DFT results

interfacial diffusion of Ag at the Cu(111)/Ti(0001) coincidence interface, commensurate 4:3 supercell, rotated 30°, with Ti strained -0.6%/-0.6% by RPBE (remark: the same calculation in r2SCAN missed its lab check; an idealized interface) → E(substitutional Ag) − E(most stable Ag state there) 0.00 eV, ΔE(Ag_Cu–V_Cu) vs. the lowest-energy Ag configuration there 0.60 eV
Ag migration along the Σ5 (210)[001] symmetric tilt grain boundary in fcc Ir by GGA-PBEsol (remark: the same calculation in r2SCAN missed its lab check) → E(substitutional Ag) − E(most stable Ag state there) 0.00 eV, ΔE(Ag_Ir–V_Ir) vs. the lowest-energy Ag configuration there 1.21 eV, energy penalty for Ag as an interstitial or interstitialcy relative to its most stable state there 1.86 eV